## ordered Hf0.5Zr0.5H2(010) slab in #12, 3.5 Å thick film
DFT (PBE) results
surface formation energy: 1.60 J/m^2

## Cs2Rb(010) slab in #69, 7.5 Å thick film
DFT (PBE) results
remark: doubtful: it includes the strain energy of another functional's geometry
surface formation energy: 0.07 J/m^2

## fluorite SrF2(110) slab in #225, 8.0 Å thick film
DFT-LDA results
surface formation energy: 0.70 J/m^2
observed: SrF2 (fluorite, Fm-3m): surface energy = 0.42 J/m² (controlled cleavage)

## ZrCuInBi(100) slab in #129, 8.4 Å thick film
MACE-MPA-0 (machine-learned potential) results
surface formation energy: 0.36 J/m^2

## Hf2CN in Pmmn, (010) surface, 4.5 Å film
MACE-MPA-0 (machine-learned potential) results
surface formation energy: 1.82 J/m^2

## anosovite-type Ta3N5(001) slab, 10.2 Å thick film
DFT (PBEsol) results
surface formation energy: 1.88 J/m^2

## Zr3CN(0001) slab in #148, 5.3 Å thick film
DFT (PBEsol) results
surface formation energy: 2.96 J/m^2

## ordered GaAs0.25Sb0.75(010) slab in #8, 10.6 Å thick film
DFT (PBEsol) results
surface formation energy: 0.56 J/m^2

## NiAgIn4 in I422, (100) surface, 13.3 Å film
DFT (PBEsol) results
surface formation energy: 0.70 J/m^2

## SnSiC2 in P3m1, (11-20) surface, 6.7 Å film
DFT (PBE) results
surface formation energy: 1.60 J/m^2

## HgAg3(111) slab in #221, 7.1 Å thick film
SevenNet-0 (machine-learned potential) results
surface formation energy: 0.52 J/m^2

## NaBiSe2(001) slab in #227, 6.0 Å thick film
DFT-LDA results
remark: doubtful: it includes the strain energy of another functional's geometry
surface formation energy: 0.34 J/m^2

## AgCd(110) slab in #221, 9.4 Å thick film
PW91 results
remark: doubtful: it includes the strain energy of another functional's geometry
surface formation energy: 0.72 J/m^2

## CsCl-type RuSi in Pm-3m, (110) surface, 10.2 Å film
DFT-LDA results
surface formation energy: 2.00 J/m^2

## L12 Ni3Fe(111) slab in #221, 8.1 Å thick film
DFT (PBE) results
remark: doubtful: it includes the strain energy of another functional's geometry
surface formation energy: 2.00 J/m^2

## Zr4AuP(101) slab in #124, 6.2 Å thick film
DFT (PBE) results
remark: doubtful: it includes the strain energy of another functional's geometry
surface formation energy: 1.70 J/m^2